compound  symmetry  system  theory  result
tetragonal Ti2Ir (101) surface  I4/mmm  top layer Ti, then Ir  r2SCAN meta-GGA  outer atoms move out from slab middle (Ti) -0.05 Å
tetragonal KSb4F13 (100) surface  I-4  top layer F, then F, Sb and F  r2SCAN meta-GGA  outer atoms move out from slab middle (F) -0.07 Å
cubic TaNi4Pd (100) surface  F-43m  top layer half a plane of Pd, then 2 Ni  r2SCAN meta-GGA  outer atoms move out from slab middle (Pd) -0.21 Å
tetragonal Ag5(PO4)Se (100) surface  P4/nmm  top layer 2 Ag, then O  r2SCAN meta-GGA  outer atoms move out from slab middle (Ag) -0.35 Å
tetragonal SrNi2Ge2 (101) surface  I4/mmm  top layer half a plane of Sr, then Ni  r2SCAN meta-GGA  outer atoms move out from slab middle (Sr) -0.14 Å
tetragonal LaC2  I4/mmm  (101) surface, ending in half a plane of La over C  r2SCAN meta-GGA  outer atoms move out from slab middle (La) -0.34 Å
monoclinic Sb2S3 (101) surface  P2_1/m  top layer S, then Sb  r²SCAN+rVV10  outer atoms move out from slab middle (S) 0.07 Å
monoclinic perovskite BiMnO3 (001) surface  C2/c  top layer half a plane of Mn, then O  r2SCAN meta-GGA  outer atoms move out from slab middle (Mn) -0.30 Å
Heusler ScPd2Sn  Fm-3m  (111) surface, ending in half a plane of Sn over Pd  r2SCAN meta-GGA  outer atoms move out from slab middle (Sn) -0.16 Å
monoclinic Ba2SrTeO6 (20-1) surface  C2/m  top layer half a plane of Sr, then BaO2  r2SCAN meta-GGA  outer atoms move out from slab middle (Sr) -0.15 Å
monoclinic C4H4N4O2Zn (11-1) surface  P2_1/c  top layer half a plane of O2H2, then N  r²SCAN+rVV10  outer atoms move out from slab middle (H) 0.10 Å; outer atoms move out from slab middle (O) -0.46 Å
monoclinic Cu2TiTe3 (20-1) surface  C2/m  top layer Te, then Te and Ti  r2SCAN meta-GGA  outer atoms move out from slab middle (Te) 0.02 Å
CaO2  C2/c  (10-1) surface, ending in O over Ca  r2SCAN meta-GGA  outer atoms move out from slab middle (O) 0.01 Å
monoclinic Sr2YSbO6 (010) surface  P2_1/c  top layer O, then O and SrO  r2SCAN meta-GGA  outer atoms move out from slab middle (O) -0.36 Å
La3HfBi5  P63/mcm  (10-10) surface, ending in La over Bi  r²SCAN+rVV10  outer atoms move out from slab middle (La) -0.30 Å
tetragonal PrOsPO (100) surface  P4/nmm  top layer PrOsPO, then PrOsPO  r2SCAN meta-GGA  outer atoms move out from slab middle (Pr) -0.10 Å; outer atoms move out from slab middle (Os) -0.17 Å; outer atoms move out from slab middle (P) -0.03 Å; outer atoms move out from slab middle (O) 0.07 Å
cubic ZrW2 (100) surface  Fd-3m  top layer half a plane of W, then Zr  r2SCAN meta-GGA  outer atoms move out from slab middle (W) -0.21 Å
orthorhombic-I ZrO2 (011) surface  -  top layer Zr, then 2 O  r2SCAN meta-GGA  outer atoms move out from slab middle (Zr) -0.88 Å
tetragonal ErFe4Al8 (110) surface  I4/mmm  top layer half a plane of Fe, then 2 Al  r2SCAN meta-GGA  outer atoms move out from slab middle (Fe) -0.15 Å
Ni2SbTe2  P63/mmc  (0001) surface, ending in Te over Ni  r²SCAN+rVV10  outer atoms move out from slab middle (Te) 0.02 Å
YSbF8  P21/m  (101) surface, ending in 2 F over 2 F and F  r2SCAN meta-GGA  outer atoms move out from slab middle (F) 0.04 Å
cubic PdGa (100) surface  P2_13  top layer PdGa, then PdGa  r2SCAN meta-GGA  outer atoms move out from slab middle (Ga) -0.15 Å; outer atoms move out from slab middle (Pd) -0.22 Å
L21 Co2TaGa (110) surface  -  top layer Co2TaGa, then Co2TaGa  r2SCAN meta-GGA  outer atoms move out from slab middle (Co) -0.11 Å; outer atoms move out from slab middle (Ta) -0.02 Å; outer atoms move out from slab middle (Ga) 0.09 Å
K2Hg7  P-3m1  (10-10) surface, ending in Hg over K  r2SCAN meta-GGA  outer atoms move out from slab middle (Hg) -0.18 Å